Simulation summary

- bare (0001) surface of α-Al2O3, N atom (bonded to O of the surface) of reacted NF3 (split into NO (with O from the slab, with no bond to the surface) and 3 × F (on Al)), θ = 0.73 nm⁻²: r²SCAN+rVV10 (remark: other products may be lower) N(adsorbate)-O(surface) bond distance 1.09 Å, vertical offset Δz from the highest non-H atom of the pre-adsorption surface 2.0 Å
- Ag1 Sc1 Sn1 (P-62m, hexagonal), r2SCAN lattice parameters and atomic positions: r²SCAN + spin-orbit coupling ⟨vF⟩ 3.33 ×10⁵ m/s